At the r2SCAN level, Mn5GeSi2 in Cmcm shows a mean atomic volume of 13.1 A^3/atom.
At the r2SCAN level, Ta2Se in P4/nmm, tetragonal shows a relative area of the most exposed facet family in the Wulff construction of 90 %, an equilibrium crystal shape (ECS) flatness of 18.17 and an elongation of the Wulff shape of 1.
According to r²SCAN+U, at the ground state's structure, Ba2LuH3O2 in Cccm, orthorhombic has a Ce(III) 5d level depth below EC (est.) of 0.74 eV.
At the r²SCAN+rVV10 level, the (116) surface plane of Mg3Se2S in I-4m2, tetragonal shows a valence band maximum below the vacuum level of 6.41 eV.
At the the study of doping limits (r²SCAN, against HSE06's band edges) level, CuSi2N3 in Cmc21 shows a p-type doping limit relative to the valence band maximum of -0.75 eV, an n-type doping limit below the CBM of 2.63 eV and a lower of the n-type and p-type doping limits of -0.75 eV.
According to r²SCAN+rVV10, SiB6CP6 in R3m, rhombohedral has a heat of formation of -0.44 eV/atom.
At the r2SCAN level, DyCu4Al8 in I4/mmm shows a mean atomic volume of 14.9 A^3/atom.
According to a learned potential, on slabs that it relaxed and DFT didn't, CsY3Hf2O9 in R-3m, rhombohedral has a ⟨γ⟩_Wulff (MLIP-relaxed slabs, not DFT-relaxed) of 0.78 J m-2, an area fraction of the dominant facet family in the Wulff shape (MLIP-relaxed slabs, no DFT relaxation) of 51 %, a flatness of the Wulff construction from slabs optimized with a machine-learned interatomic potential and not with DFT of 2.29, an equilibrium crystal shape (ECS) elongation from MLFF-relaxed slabs without DFT relaxation of 1 and a Wulff shape sphericity (MLIP-relaxed slabs, no DFT relaxation) of 0.79.
According to r²SCAN+rVV10, the neutral Mo vacancy in V2MoO8 in Cmm2, orthorhombic (Mo-rich) has an energy of formation of 11.38 eV.
At the r2SCAN level, NiAs-type vanadium monophosphide shows a D_calc of 4.86 g/cm^3, an energy above the lowest-energy combination of other phases of -65 meV atom⁻¹, an atomization energy per atom of 4.95 eV/atom and a density of states at the Fermi level of 0.38 per eV per atom. Experimentally, it has a density of 5 g/cm³ (X-ray).
At the r2SCAN level, K2Hf9N12 in C2/m, monoclinic shows a shear modulus of elasticity of 73 GPa and an E-modulus of 185 GPa.
At the r²SCAN+U level, CrNbMo2O10 in Pmc2_1, orthorhombic shows a heat of formation of -2.26 eV/atom.
According to r2SCAN, Ga14TcSiN16 in Cm, monoclinic has a net magnetization of 0.00 μB per atom.
According to r²SCAN+rVV10, the (0001) surface plane of ordered Ge0.25Si0.75 in R-3m, rhombohedral has a specific surface energy of 1.62 J m-2.
According to r2SCAN, YPd4AgHg in Cmmm, orthorhombic has a D_calc of 11.22 g/cm^3, an energy above the lowest-energy combination of other phases of 28 meV atom⁻¹, an atomization energy per atom of 3.95 eV/atom and a density of states at the Fermi level of 0.24 per eV per atom.
According to r²SCAN+D4, Y8Rh5O8(OH)4Se4S4 in P2/m, monoclinic has a K0 of 94 GPa.